Computed values

Within rev-vdW-DF2, an ordered monolayer of the sulfonic acid C18H38O3S (R-SO3H → RSO3* + H*, R = octadecyl, H* on a surface anion) on bare α-Al2O3(1-102) (remark: this kind of calculation missed its lab check) is found to have a molecular surface concentration (2.74 or 4.11, whichever has the lower energy per molecule) of 4.11 molecules/nm².